Computed values

CaCdSn2O6 in Imm2 | HSE06 | E_f -1.84 eV per atom
Li2V8Au3H7 in I4mm | r2SCAN | E_f -0.23 eV per atom
CaAgSn in P63mc | r2SCAN | E_f -0.51 eV per atom
TlCaSbTe3 in C2/m | rev-vdW-DF2 | E_f -0.69 eV per atom
OsCu2Be3 in P4/mmm | r2SCAN | E_f -0.09 eV per atom
LuYC2OBr2 in Cm, no spin | r2SCAN+rVV10 | E_f -1.51 eV per atom
Na3TlF6 in R3 | r2SCAN+rVV10 | E_f -2.64 eV per atom
3R-ZrCl2 in R3m | r2SCAN+D4 | E_f -2.02 eV per atom [observed: ZrCl2 (phase not stated): formation enthalpy -120 kcal/mol (single crystal, 298.15 K)]